Task: estimate the r²SCAN result for LaLuCu2O5 (Cm) (+2.4% [010] uniaxial strain).
Answer: longest Lu–X distance (X = first-shell neighbor) 2.707 Å and average transverse strain -0.688 %

Q: What does optB88-vdW give for Sn2SbTe2Se (Pm)?
A: The electronic density of states near the Fermi level (within about 0.4 eV) is 0.270 states/eV per atom.